According to r2SCAN+SOC, the (110) surface of Mo6C5 in C2/m (8.8 Å film) has a mean density of states in a window of roughly ±0.2 eV centred on E_F of 0.414 states/eV per atom. According to PET-OMAD-S (machine-learned potential), the (11-20) surface of Zn2AsBr in R3m (4.0 Å film) has an E_surf of 0.2 J/m². According to PBEsol, the neutral Li_i defect in orthorhombic Sn2S3Se in Imm2 (24-atom host supercell) has a largest host-atom relaxation distance of 0.079 angstrom. According to PBEsol, the Si_Al defect in hexagonal AlCu in P-6m2 (site fraction 1/18) (remark: doubtful: it includes the strain energy of another functional's geometry) has a substitutional energy of 0.6 eV. At the PBE level, the rhombohedral Pb4GeSeTe4 (11-20) surface in R3m (6.6 Å thick) (remark: doubtful: it includes the strain energy of another functional's geometry) shows an E_surf of 0.3 J/m². According to AM05, the neutral V_C defect (next to 3 Nb and 3 Zr) in trigonal ZrNb3C2N2 in P3m1 (32 atoms per supercell, pure elements as reference) (remark: doubtful: it includes the strain energy of another functional's geometry) has a ΔE_f of 1.5 eV. According to PET-OMat-S (machine-learned potential), cubic MgZn3O4 in Pm-3m has a cell volume per atom of 10 Å^3/atom. According to r2SCAN, the (010) surface of HfZrSe4 in P21/m (7.9 Å film) has an E_surf of 0.7 J/m².